Calculated properties

Formula & Space group & Case & Functional & Remark & Result \\
\hline
tetragonal Y-Pd-Ag compound Y2PdAg & P4/mmm, tetragonal & - & DFT (PBEsol) & - & lowest Γ-point phonon frequency excluding acoustic modes (imaginary reported as negative) 83.39 cm⁻¹; phonon-limited in-plane resistivity ρab at 300 K 19.08 μΩ cm; ρph(300 K) along c 20.29 μΩ cm; λep 0.511; mean free path le of conduction electrons at 300 K 5.131 nm \\
NbCr2Si & Ama2 & - & DFT (PBEsol) & - & compression modulus 231 GPa \\
TiPdPtGa & F-43m & on the lattice of TiPdNiGa & HSE06 hybrid DFT & - & lowest Γ-point phonon frequency excluding acoustic modes (imaginary reported as negative) 71.37 cm⁻¹ \\
Li6OTe2 & P-3m1 & - & DFT (PBEsol) & - & volume per atom 16 Å^3/atom \\
rhombohedral magnesium cadmium zinc sulfide MgCdZn2S4 & R3m, rhombohedral & uniaxial strain ε = -3.6% along [11-20] & r2SCAN meta-GGA & - & static dielectric constant ε0 8 \\
orthorhombic yttrium nickel zinc silicide Y2NiZnSi2 & Pmm2, orthorhombic & - & DFT (PBEsol) & - & θD from elastic constants 395.0 K \\
TaAu3 & P-6m2 & - & DFT (PBEsol) & - & phonon-limited in-plane resistivity ρab at 300 K 11.50 μΩ cm; ρph(300 K) along c 19.62 μΩ cm; λep 0.375; mean free path le of conduction electrons at 300 K 9.297 nm \\
tetragonal CaSi2Al2 & P4/nmm, tetragonal & - & DFT (PBEsol) & - & E_form -0.2 eV atom⁻¹ \\
orthorhombic lead hafnium titanium oxide Pb2HfTiO6 & Imm2, orthorhombic & under 4 GPa & DFT (PBEsol) & - & lowest Γ-point phonon frequency excluding acoustic modes (imaginary reported as negative) 22.85 cm⁻¹ \\
tetragonal Ba-Rh-Al compound BaRhAl6 & P4/mmm, tetragonal & - & HSE06 hybrid DFT & - & average DOS within approximately ±0.2 eV of the Fermi level 0.344 states/eV per atom \\
tetragonal strontium zinc phosphide SrZn2P2 & I4/mmm, tetragonal & - & DFT (PBEsol) & - & elastic modulus C44 9.52 GPa; Hill-averaged Poisson ratio 0.335; longitudinal wave speed cL in a polycrystal 4.463 km s⁻¹; polycrystalline shear wave velocity 2.221 km s⁻¹; θD from elastic constants 276.8 K \\
hexagonal titanium tungsten germanide TiWGe & P-62m, hexagonal & - & DFT (PBEsol) & - & compression modulus 199 GPa \\
tetragonal Cu-Ga compound Cu3Ga & I4/mmm, tetragonal & - & r2SCAN meta-GGA & - & E_form -0.1 eV atom⁻¹ \\
Sr3Sc2O6 & I4/mmm & +2.4% biaxial strain in the (001) plane & r2SCAN+rVV10 & - & volume per atom 15 Å^3/atom \\
rhombohedral LaBr2I & R-3m, rhombohedral & - & HSE06+D3(BJ) & - & theoretical lowest direct band-gap energy E_dir 3.326 eV; orientationally averaged effective hole mass (harmonic average) 1.087 m_e \\
trigonal erbium oxysulphide (Er2O2S) & P-3m1, trigonal & - & WC & - & largest atomic spin magnetic moment 2.794 μ_B \\
Hf2Ti2In & Immm & - & TPSS & doubtful: it includes the strain energy of another functional's geometry & alloy formation enthalpy from the Immm parent compounds Ti4In and Hf4In -0.646 meV/atom \\
Ta2Co & I4/mcm & -3% biaxial strain in the (001) plane, other dimensions held & HSE06 hybrid DFT & without LO-TO splitting & highest optical phonon frequency at Γ 347 cm⁻¹ \\
CaZn2O3 & P63mc & - & DFT (PBEsol) & - & θD from elastic constants 319.3 K \\
rhombohedral GeSbSe3 & R-3, rhombohedral & uniaxial strain ε = +1% along [1-100] & DFT-LDA & - & lowest Γ-point phonon frequency excluding acoustic modes (imaginary reported as negative) 43.77 cm⁻¹ \\
trigonal K2CoO2F & P-3m1, trigonal & - & DFT (PBEsol) & - & lowest Γ-point phonon frequency excluding acoustic modes (imaginary reported as negative) 112.2 cm⁻¹ \\
tetragonal scandium aluminum nitride ScAl2N3 & I-4m2, tetragonal & under 2.5 GPa & HSE06 hybrid DFT & - & theoretical Eg 3.6 eV \\
orthorhombic Ta-Ru-Ir-Cu compound TaRuIrCu & Pmmm, orthorhombic & - & r2SCAN meta-GGA & - & E_form -0.3 eV atom⁻¹ \\
tetragonal ordered PbGe0.5Sn0.5 & P-4m2, tetragonal & - & PET-OMAD-S (machine-learned potential) & - & compression modulus 38 GPa \\
TiRh2Li & P4/mmm & on the lattice of TiRh2Zn & HSE06 hybrid DFT & - & average DOS within approximately ±0.2 eV of the Fermi level 0.345 states/eV per atom; ⟨vF⟩ 6.789 10⁵ m/s \\
K2PtSe2 & Immm & - & DFT-LDA & - & volume per atom 25 Å^3/atom \\
trigonal Pd-Ga compound Pd2Ga3 & P-3m1, trigonal & in the Pd2Al3 lattice & HSE06 hybrid DFT & - & theoretical Eg 0.0 eV \\
trigonal gold zirconium phosphide Au2ZrP2 & P-3m1, trigonal & - & PET-OMat-S (machine-learned potential) & - & volume per atom 19 Å^3/atom \\
rhombohedral strontium indium phosphide SrIn2P2 & R-3m, rhombohedral & - & TASK & - & electron effective mass 0.14 m_e \\
rhombohedral thallium mononitrate (TlNO3) & R3m, rhombohedral & in the KNO3 lattice & TASK & - & theoretical lowest direct band-gap energy E_dir 4.011 eV \\
hexagonal Nb-Ni compound NbNi5 & P-62m, hexagonal & - & vdW-DF-cx & - & average DOS within approximately ±0.2 eV of the Fermi level 0.841 states/eV per atom \\
trigonal lanthanum lutetium oxide La3LuO6 & P3m1, trigonal & - & DFT-LDA & doubtful: it includes the strain energy of another functional's geometry & E_form -3.7 eV atom⁻¹ \\